DFT results

Q: What does r²SCAN give for Sc4FeAg3 (space group #123)?
A: The bulk over shear modulus is 3.06.

Q: What does r²SCAN give for MgTiNiIr (space group #216)?
A: The bulk over shear modulus is 3.42, the transverse sound speed is 2.27 km/s, the mean sound speed is 2.56 km/s and the Debye temperature is 316 K.

Q: What does r²SCAN give for NbV5Mo2 (space group #139)?
A: The bulk over shear modulus is 3.12.

Task: estimate the r²SCAN result for Ca6Al2NF (space group Fm-3m).
Answer: bulk over shear modulus 1.92

Task: estimate the r2SCAN+U+rVV10 result for Mn(SO4)2 (space group #2).
Answer: bulk over shear modulus 1.30, longitudinal sound speed 5.03 km/s, transverse sound speed 3.10 km/s, mean sound speed 3.42 km/s, Debye temperature 449 K and minimum lattice thermal conductivity 1.2 W/(m K)

Q: What does r2SCAN+U give for TbVO3 (space group P21/c)?
A: The bulk over shear modulus is 2.13, the longitudinal sound speed is 6.58 km/s, the transverse sound speed is 3.54 km/s, the mean sound speed is 3.95 km/s, the Debye temperature is 524 K and the minimum lattice thermal conductivity is 1.5 W/(m K).

Q: What does r²SCAN give for PbZr3O8 (space group #121)?
A: The bulk over shear modulus is 4.26.

Task: estimate the r2SCAN+U result for Mn2FeO4 (space group #15).
Answer: bulk over shear modulus 2.89, longitudinal sound speed 7.00 km/s, transverse sound speed 3.41 km/s, mean sound speed 3.83 km/s, Debye temperature 510 K and minimum lattice thermal conductivity 1.5 W/(m K)

Q: What does r²SCAN give for V2CrPd (space group #123)?
A: The bulk over shear modulus is 2.93.

Q: What does r²SCAN give for Sc3FePd2 (space group #123) (remark: metallic, and in good metals electrons carry most of the heat)?
A: The bulk over shear modulus is 2.97, the transverse sound speed is 2.27 km/s, the mean sound speed is 2.55 km/s, the Debye temperature is 294 K and the minimum lattice thermal conductivity is 0.77 W/(m K).

Task: estimate the r²SCAN result for V14MoRh (space group P4/mmm).
Answer: bulk over shear modulus 3.80

Q: What does r2SCAN+rVV10 give for NbI3 (space group #15)?
A: The bulk over shear modulus is 1.38, the longitudinal sound speed is 2.24 km/s, the transverse sound speed is 1.36 km/s, the mean sound speed is 1.50 km/s, the Debye temperature is 135 K and the minimum lattice thermal conductivity is 0.25 W/(m K).

Q: What does r²SCAN give for Sr2PdCu4Sb3 (space group #115) (remark: metallic, and in good metals electrons carry most of the heat)?
A: The bulk over shear modulus is 3.63, the longitudinal sound speed is 3.80 km/s, the transverse sound speed is 1.70 km/s, the mean sound speed is 1.92 km/s, the Debye temperature is 207 K and the minimum lattice thermal conductivity is 0.53 W/(m K).

Task: estimate the r²SCAN result for TiNb3 (space group Fm-3m).
Answer: bulk over shear modulus 7.16

Task: estimate the r²SCAN result for SrIrO3 (space group #167).
Answer: bulk over shear modulus 2.78, longitudinal sound speed 5.63 km/s, transverse sound speed 2.78 km/s, mean sound speed 3.12 km/s, Debye temperature 402 K and minimum lattice thermal conductivity 1.2 W/(m K)

Task: estimate the r²SCAN result for SrPd2GaSn (space group #129).
Answer: bulk over shear modulus 5.95, longitudinal sound speed 3.68 km/s, transverse sound speed 1.36 km/s and mean sound speed 1.55 km/s

Q: What does r²SCAN give for V7Ru (space group #229)?
A: The bulk over shear modulus is 5.09, the transverse sound speed is 2.40 km/s, the mean sound speed is 2.72 km/s and the Debye temperature is 343 K.

Q: What does r²SCAN give for YMn3Ni2 (space group #38) (remark: metallic, and in good metals electrons carry most of the heat)?
A: The bulk over shear modulus is 1.78, the longitudinal sound speed is 5.09 km/s, the transverse sound speed is 2.89 km/s, the mean sound speed is 3.21 km/s, the Debye temperature is 382 K and the minimum lattice thermal conductivity is 0.97 W/(m K).

Q: What does r²SCAN give for CaRh6P4 (space group P-6m2) (remark: metallic, and in good metals electrons carry most of the heat)?
A: The bulk over shear modulus is 3.99 and the minimum lattice thermal conductivity is 1.0 W/(m K).

Task: estimate the r²SCAN result for Sr2Cu4SnSb3 (space group #115).
Answer: bulk over shear modulus 3.04

Task: estimate the r²SCAN result for Ba2AuZn4Ge3 (space group #115).
Answer: bulk over shear modulus 3.06

Task: estimate the r²SCAN result for MnFe2Al3 (space group #47) (remark: metallic, and in good metals electrons carry most of the heat).
Answer: bulk over shear modulus 1.70, longitudinal sound speed 6.57 km/s, transverse sound speed 3.77 km/s, mean sound speed 4.19 km/s, Debye temperature 529 K and minimum lattice thermal conductivity 1.4 W/(m K)

Q: What does r²SCAN give for SrRhPdSb2 (space group #129)?
A: The bulk over shear modulus is 3.33, the transverse sound speed is 1.86 km/s, the mean sound speed is 2.10 km/s and the Debye temperature is 220 K.

Task: estimate the r²SCAN result for La4AgAl (space group P21/m) (remark: metallic, and in good metals electrons carry most of the heat).
Answer: bulk over shear modulus 3.46, longitudinal sound speed 2.95 km/s, transverse sound speed 1.35 km/s, mean sound speed 1.52 km/s, Debye temperature 144 K and minimum lattice thermal conductivity 0.32 W/(m K)

Q: What does r²SCAN give for Hf4ZnAlC2 (space group #187)?
A: The bulk over shear modulus is 1.49.

Task: estimate the r²SCAN result for ordered SrAg2In1.5Al0.5 (space group #115).
Answer: bulk over shear modulus 6.52, transverse sound speed 1.14 km/s, mean sound speed 1.29 km/s and Debye temperature 133 K

Q: What does r²SCAN give for Mg4Au5In (space group P4/mmm)?
A: The bulk over shear modulus is 5.43.